DFT results

| compound | theory | remark | result |
|---|---|---|---|
| gas-phase insertion WH2Cp2 + SiH2 → WH(SiH3)Cp2 | PW6B95-D3(BJ)//ωB97X-D3(BJ) | the same calculation in ωB97M-V missed its lab check on transition metals' reaction enthalpies | Δ_rH(298 K) -270.2 kJ/mol |
| gas-phase reaction CH3CH(CH3)NCCHNC(CH3)CH3 → CH3C(CH3)NCHCN + CH3CHCH3 | CCSD(T)//PBE0-D3(BJ) | not checked against measurements | Δ_rH(298 K) 186.1 kJ/mol |
| protonolysis reaction SiHCl3(g) + (CH3)2NNH2(g) → SiCl3NHN(CH3)2(g) + H2(g) | r2SCAN-D4//ωB97X-D3(BJ) | - | Δ_rH(298 K) -71.3 kJ/mol |
| the gas-phase reaction SbH2(NCO) → SbH + HNCO | CCSD(T)//PBE0-D3(BJ) | not checked against measurements | ΔH_rxn at 298 K 103.6 kJ/mol |
| the gas-phase reaction AlH2(MeCp) → AlH2 + MeCp | RPBE//PBE0-D3(BJ) | not checked against measurements | Δ_rH(298 K) 278.5 kJ/mol |
| gas-phase insertion reaction of SiF2 with AlH(CH3)2 giving AlH(SiF2CH3)(CH3) | r2SCAN-D4//ωB97X-D3(BJ) | - | Δ_rH(298 K) -147.2 kJ/mol |
| gas-phase reaction MoOBr3 + SiH4 → Mo(O)HBr2 + SiH3Br | r2SCAN-D4//PBE0-D3(BJ) | not checked against measurements | ΔH_rxn at 298 K 28.3 kJ/mol |
| protonolysis reaction Al(CH3)2Cl(g) + HCOOH(g) → Al(HCOO)(CH3)2(g) + HCl(g) | PW6B95-D3(BJ)//ωB97X-D3(BJ) | - | Δ_rH(298 K) -39.5 kJ/mol |
| gas-phase reaction NbF5 + H2O → NbF4(OH) + HF | CCSD(T)//PBE0-D3(BJ) | not checked against measurements | ΔH_rxn at 298 K 20.7 kJ/mol |
| gas-phase reaction BHCl2 → BCl2 + H | ωB97M(2)//PBE0-D3(BJ) | not checked against measurements | Δ_rH(298 K) 440.5 kJ/mol |
| gas-phase reaction Al(CH3CH(CH2)CH3)2Br → Al(CH3CH(CH2)CH3)(CH3CHCH2)Br + CH3 | PBE0-D3(BJ) | not checked against measurements | Δ_rH(298 K) 310.1 kJ/mol; entropy of reaction at 298 K and 1 bar 173 J/(mol K) |
| gas-phase reaction IrH(PF3)4 → IrH(PF3)3 + PF3 | rev-vdW-DF2//PBE0-D3(BJ) | not checked against measurements | Δ_rH(298 K) 140.0 kJ/mol |
| the gas-phase ligand exchange MoO2Br2 + Al(CH3)3 → MoO2(CH3)Br + Al(CH3)2Br | PBE0-D3(BJ)//ωB97X-D3(BJ) | not checked against measurements | Δ_rH(298 K) -45.2 kJ/mol |
| the gas-phase protolysis Ga(C2H5)3 + CH3OH → Ga(C2H5)2(CH3O) + C2H6 | PBE0-D3(BJ)//ωB97X-D3(BJ) | - | Δ_rH(298 K) -89.3 kJ/mol |
| the gas-phase reaction Al(C2H5)2F → AlH(C2H5)F + C2H4 | PBE0-D3(BJ) | the same calculation in ωB97M-V missed its lab check | Δ_rH(298 K) 137.3 kJ/mol; entropy of reaction at 298 K and 1 bar 147 J/(mol K) |
| gas-phase abstraction MoH2Cp2 + Cl → MoHCp2 + HCl | ωB97M-V//ωB97X-D3(BJ) | this method missed its lab check on transition metals' reaction enthalpies | Δ_rH(298 K) -154.6 kJ/mol; Gibbs free energy of reaction at 100 °C and 1 bar -166.4 kJ/mol; Gibbs free energy of reaction at 200 °C and 1 bar -169.3 kJ/mol; Gibbs free energy of reaction at 300 °C and 1 bar -172.1 kJ/mol; Gibbs free energy of reaction at 400 °C and 1 bar -174.7 kJ/mol |